Simulation summary

amorphous Ga2O3, Ga atom (with a share of the trapped electrons; neighbours O at 1.97, 1.99, 1.99, 2.11 and 2.24 Å; nearest metal Ga at 2.67 Å; 1.61 Å from the defect) at an O vacancy (charge 0; the missing O was bonded to 3 Ga; nearest metals Ga at 1.5 Å, Ga at 1.6 Å, Ga at 2.2 Å, Ga at 3.4 Å and Ga at 3.5 Å)
functional: r2SCAN
remark: a learned potential made the glass
n_s(defect) − n_s(no defect) within the same atom's sphere: 0.05